- ordered ferroelectric Hf₀.₅Zr₀.₅O₂, H hopping between interstitial positions, q=-1: hybrid DFT (HSE06) migration energy along [0 0 1] 0.81 eV
- SrGe₂O₅(100) surface (P1̄), O-terminated, with Sr beneath, from the bulk band edges: hybrid DFT (HSE06) ionization potential (IP) 8.59 eV
- rutile SnO₂ (P4₂/mnm), interstitial H paired with an O vacancy: hybrid DFT (HSE06) (remark: shallow levels aren't counted) highest stable charge state 3 e
- Cs₃Y₂Br₉(011̄2) surface (R3̄c), Br-terminated, with Cs beneath: r²SCAN+rVV10 surface energy γ 0.16 J m⁻²
- ferroelectric LiTaO₃ (R3c), interstitial Ta, in the growth limit that most favours this defect: r²SCAN with HSE06 band edges (remark: further charges may be stable) energy of defect formation with the Fermi level at the gap centre -4.92 eV
- cristobalite-type BAsO₄(100) surface (I4̄), O-terminated, with O beneath: DFT (r2SCAN) surface energy γ 0.66 J m⁻²
- AgCu3F6 (C2/m), (20-1) surface, ending in 2 F over F, pattern: 1 of 2 that end so: DFT (r2SCAN) surface relaxation Δz of the outer F atoms (relative to the slab center, outward positive) -0.47 Å
- Ag₂Ni₂TeO₆(001) surface (C2/m), terminated by a half layer of Ag, with 3 O beneath: r²SCAN+U surface relaxation Δz of the outer Ag atoms (relative to the slab center, outward positive) -0.29 Å